Computed values

We ran B2GP-PLYP-D3(BJ)//ωB97X-D3(BJ) on the gas-phase dissociative electron attachment e⁻ + SiH2MeCl → SiHMeCl⁻ + H (remark: not checked against measurements) and found that its thermodynamic threshold energy at 0 K is 2.31 eV.

When the gas-phase ion-pair dissociation e⁻ + HfHF3 → HfF3⁺ + H⁻ + e⁻ is calculated with ωB97M-V//ωB97X-D3(BJ) (remark: not checked against measurements), the thermodynamic threshold energy at 0 K is 10.68 eV.

When the gas-phase dissociative ionization e⁻ + CoCp → Co + Cp⁺ + 2 e⁻ is calculated with r2SCAN-D4//ωB97X-D3(BJ) (remark: not checked against measurements), the thermodynamic threshold energy at 0 K is 11.06 eV.

When the gas-phase dissociative electron attachment e⁻ + IrCl(CO)3 → Ir(CO)3⁻ + Cl is calculated with B2GP-PLYP-D3(BJ)//ωB97X-D3(BJ) (remark: not checked against measurements), the thermodynamic threshold energy at 0 K is 1.20 eV.

We ran PBE0-D3(BJ)//ωB97X-D3(BJ) on the gas-phase dissociative ionization e⁻ + InMe2(SiH3) → InMe2 + SiH3⁺ + 2 e⁻ (remark: not checked against measurements) and found that its thermodynamic threshold energy at 0 K is 10.82 eV.

When dissociative electron ionisation of an isolated MoF5(OH) molecule into MoF4(OH)⁺, atomic fluorine and 2 outgoing electrons is calculated with ωB97M-V//ωB97X-D3(BJ) (remark: not checked against measurements; a structure keeps a stray imaginary mode), the thermodynamic threshold energy at 0 K is 12.99 eV.

When gas-phase negative ion formation via e⁻ + HOI → IO + H⁻ is calculated with PBE0-D3(BJ)//ωB97X-D3(BJ) (remark: not checked against measurements), the thermodynamic threshold energy at 0 K is 3.38 eV.

We ran B2GP-PLYP-D3(BJ)//ωB97X-D3(BJ) on the dissociative (e,2e) reaction of gas-phase SiH(NCO) leading to neutral Si(NCO) and the H⁺ ion (remark: not checked against measurements) and found that its thermodynamic threshold energy at 0 K is 16.59 eV.